formula; space group; system; method; remark; result
tetragonal cesium metaniobate; P4mm, no. 99; at the lattice parameters of TlNbO3; CAM-B3LYP; -; theoretical lowest direct band-gap energy E_dir 7.267 eV
orthorhombic GaMg2N4P; Pmn21, no. 31; biaxial ε∥ = +1.6%, (001) plane; AK13; -; theoretical electronic band gap 3.42 eV
monoclinic Ag2Ga2SSeTe2; C2, no. 5; -; r²SCAN; -; theoretical electronic band gap 1.01 eV
trigonal C4Ge7Sn; P3m1, no. 156; -; GGA-PBEsol; without LO-TO splitting; ω_max(Γ) 662 cm⁻¹